ωB97M-V without VV10//ωB97X-D3(BJ) gives gaseous Te(SiH3) (name: (silyl)tellurium) a dipole moment of 0.58 D.
scalar-relativistic r2SCAN predicts that the nitrogen–argon neutral-atom pair in isolation (lowest state identified, negative values mean the argon end is negative) has a dipole moment (0.35 Å apart) of 0.85 D, a dipole moment (0.4 Å apart) of 0.34 D, a dipole moment (0.45 Å apart) of -0.67 D, a dipole moment (0.5 Å apart) of -2.09 D, a dipole moment (0.6 Å apart) of -1.11 D and a dipole moment (0.7 Å apart) of -1.01 D.
rev-vdW-DF2 gives gaseous Mg(thd)2(en) (from the crystal with space group P-1, 4 formula units per primitive cell, an ordered model of a disordered crystal) a dipole moment of 4.18 D, a mean Mg-O bond length of 2.027 Å and a mean Mg-N bond length of 2.238 Å.
scalar-relativistic r2SCAN predicts that an isolated pair of neutral H and Ti atoms (lowest electronic state found, positive if the Ti end is positive) has a dipole moment (1.2 Å apart) of 1.39 D, a dipole moment (1.3 Å apart) of 1.55 D and a dipole moment (1.4 Å apart) of 1.74 D.
scalar-relativistic r2SCAN predicts that the manganese–indium neutral-atom pair in isolation (lowest state identified, negative values mean the indium end is negative) has a dipole moment (0.3 Å apart) of 1.63 D, a dipole moment (0.35 Å apart) of 2.17 D, a dipole moment (0.4 Å apart) of 1.91 D, a dipole moment (0.45 Å apart) of 1.00 D, a dipole moment (0.5 Å apart) of -2.20 D and a dipole moment (0.6 Å apart) of -1.52 D.
scalar-relativistic r2SCAN predicts that the iodine–tantalum neutral-atom pair in isolation (lowest state identified, negative values mean the tantalum end is negative) has a dipole moment (0.9 Å apart) of -3.17 D, a dipole moment (1 Å apart) of -2.54 D, a dipole moment (1.1 Å apart) of -1.75 D, a dipole moment (1.2 Å apart) of -1.17 D, a dipole moment (1.3 Å apart) of -0.87 D and a dipole moment (1.4 Å apart) of -0.58 D.
scalar-relativistic r2SCAN predicts that an isolated pair of neutral N and W atoms (lowest electronic state found, positive if the W end is positive) has a dipole moment (1.1 Å apart) of -0.49 D, a dipole moment (1.2 Å apart) of 0.67 D, a dipole moment (1.3 Å apart) of 1.72 D, a dipole moment (1.4 Å apart) of 2.61 D and a dipole moment (1.5 Å apart) of 3.33 D.
scalar-relativistic r2SCAN gives an isolated pair of neutral P and Kr atoms (lowest electronic state found, positive if the Kr end is positive) a dipole moment (0.2 Å apart) of 1.74 D, a dipole moment (0.25 Å apart) of -2.98 D, a dipole moment (0.3 Å apart) of -1.17 D, a dipole moment (0.35 Å apart) of -1.34 D, a dipole moment (0.4 Å apart) of 0.48 D and a dipole moment (0.45 Å apart) of 0.46 D.